{"formula": "CsNpV2O8", "sg": "C2/m", "xc": "r²SCAN+U", "V NQCC (absolute value) [MHz]": 3.38, "highest V NQR frequency [MHz]": 0.651}
{"formula": "CrRh5As", "sg": "P4/mmm", "xc": "DFT (r2SCAN)", "As NQCC (absolute value) [MHz]": 24.9, "highest As NQR frequency [MHz]": 12.4}
{"formula": "Cs2MnNbSe4", "sg": "Fddd", "xc": "r²SCAN+rVV10", "Mn NQCC (absolute value) [MHz]": 32.8, "highest Mn NQR frequency [MHz]": 9.83, "Vzz at the Nb nucleus [×10²¹ V/m²]": -9.66, "ηQ(Nb)": 0.22, "Nb NQCC (absolute value) [MHz]": 74.7, "highest Nb NQR frequency [MHz]": 12.4}
{"formula": "Cs2LiNiF6", "sg": "C2/m", "xc": "r²SCAN+U", "Li NQCC (absolute value) [MHz]": 0.122, "highest Li NQR frequency [MHz]": 0.064, "Vzz at the Ni nucleus [×10²¹ V/m²]": 15.4, "ηQ(Ni)": 0.16, "Ni NQCC (absolute value) [MHz]": 60.3, "highest Ni NQR frequency [MHz]": 30.3}
{"formula": "C16H19BrN2O", "sg": "P-1", "xc": "r²SCAN+rVV10", "Br NQCC (absolute value) [MHz]": 584, "highest Br NQR frequency [MHz]": 292}
{"formula": "RbKTeSe4", "sg": "Cm", "xc": "r²SCAN+rVV10", "K NQCC (absolute value) [MHz]": 1.31, "highest K NQR frequency [MHz]": 0.681, "Vzz at the Te nucleus [×10²¹ V/m²]": -104, "ηQ(Te)": 0.04}
{"formula": "Ni5GaAs2", "sg": "Immm", "xc": "DFT (r2SCAN)", "As NQCC (absolute value) [MHz]": 92.1, "highest As NQR frequency [MHz]": 46.4}
{"formula": "MgGaAlGe", "sg": "Pm", "xc": "DFT (r2SCAN)", "Ga NQCC (absolute value) [MHz]": 30.1, "highest Ga NQR frequency [MHz]": 15.5, "Vzz at the Al nucleus [×10²¹ V/m²]": -1.09, "ηQ(Al)": 0.08, "Al NQCC (absolute value) [MHz]": 3.86, "highest Al NQR frequency [MHz]": 1.16}
{"formula": "BaMn3(CO3)4", "sg": "R32", "xc": "r²SCAN+U", "Mn NQCC (absolute value) [MHz]": 9.75, "highest Mn NQR frequency [MHz]": 2.91}
{"formula": "BaSr2Ga2Ge2", "sg": "Immm", "xc": "DFT (r2SCAN)", "Sr NQCC (absolute value) [MHz]": 0.915, "highest Sr NQR frequency [MHz]": 0.152, "Vzz at the Ga nucleus [×10²¹ V/m²]": -1.67, "ηQ(Ga)": 0.21, "Ga NQCC (absolute value) [MHz]": 6.89, "highest Ga NQR frequency [MHz]": 3.47}
{"formula": "C8H10Cl2N6Zn", "sg": "C2/c", "xc": "r²SCAN+rVV10", "Cl NQCC (absolute value) [MHz]": 21.7, "highest Cl NQR frequency [MHz]": 10.9}
{"formula": "La2MnRh4As3", "sg": "P-4m2", "xc": "DFT (r2SCAN)", "Mn NQCC (absolute value) [MHz]": 20.8, "highest Mn NQR frequency [MHz]": 6.24}